Relaxed structures from a DFT study of the reaction Sb(CH3)3(g) → Sb(CH3)2* + CH3* (dissociative adsorption; Sb(CH3)2 goes to the As atom and CH3 to the In atom) at two bonded surface atoms (bare In and bare As) on clean InAs(110)

They can include metastable forms and reference structures, such as a clean host or a free molecule. Learned potentials proposed many of the starting structures, and made any amorphous part.

A slab (As30C3H21In30Sb), relaxed in r2SCAN+rVV10 with the first 24 atoms held:
85
Lattice="12.9031 0 0 0 12.1652 0 0 0 27.5" pbc="T T F"
H 0 1.01 6
H 4.301 1.01 6
H 8.602 1.01 6
H 0 7.093 6
H 4.301 7.093 6
H 8.602 7.093 6
H 2.151 3.679 6.18
H 6.452 3.679 6.18
H 10.753 3.679 6.18
H 2.151 9.761 6.18
H 6.452 9.761 6.18
H 10.753 9.761 6.18
In 0 0 7.429
In 4.301 0 7.429
In 8.602 0 7.429
As 2.151 4.562 7.429
As 6.452 4.562 7.429
As 10.753 4.562 7.429
In 0 6.083 7.429
In 4.301 6.083 7.429
In 8.602 6.083 7.429
As 2.151 10.645 7.429
As 6.452 10.645 7.429
As 10.753 10.645 7.429
In 2.147 2.951 9.536
In 6.455 2.953 9.541
In 10.752 2.956 9.54
In 2.153 9.03 9.535
In 6.449 9.03 9.534
In 10.75 9.033 9.537
As 4.301 1.432 9.601
As 8.604 1.428 9.605
As 12.9 1.428 9.603
As 4.301 7.506 9.604
As 8.601 7.508 9.607
As 12.902 7.51 9.608
As 2.148 4.432 11.724
As 6.456 4.431 11.735
As 10.753 4.433 11.736
In 0 5.969 11.722
In 4.303 5.955 11.71
In 8.602 5.968 11.722
As 2.148 10.524 11.72
As 6.452 10.518 11.723
As 10.745 10.512 11.731
In 12.894 12.046 11.709
In 4.304 12.053 11.709
In 8.599 12.056 11.719
As 0.003 1.432 13.848
As 4.307 1.445 13.849
As 4.301 7.502 13.829
As 8.582 1.442 13.864
As 0.007 7.51 13.876
As 8.598 7.511 13.871
In 2.168 9.036 13.932
In 6.439 9.033 13.939
In 2.155 2.97 13.955
In 6.438 3.001 13.992
In 10.747 2.95 13.96
In 10.755 9.032 13.954
In 4.321 11.637 15.534
In 8.613 11.623 15.544
In 12.898 11.627 15.539
In 8.584 5.538 15.575
In 12.9 5.519 15.562
In 4.28 5.727 15.745
As 2.165 10.351 16.247
As 2.15 4.237 16.257
As 10.741 4.247 16.279
As 6.422 4.285 16.302
As 6.458 10.331 16.262
As 10.759 10.329 16.277
H 1.177 7.968 18.06
Sb 3.764 7.187 18.281
H 1.257 6.307 18.723
C 1.68 7.31 18.768
H 4.113 9.821 18.769
C 4.481 8.94 19.288
H 5.569 8.942 19.28
H 3.846 4.785 19.507
H 5.384 5.621 19.792
C 4.302 5.738 19.769
H 1.58 7.71 19.776
H 4.106 8.915 20.311
H 3.942 6.068 20.743
